Simulation summary

AgAs₂CuRb₄ (C2/m)
functional: r2SCAN+rVV10
formation energy: -0.44 eV atom⁻¹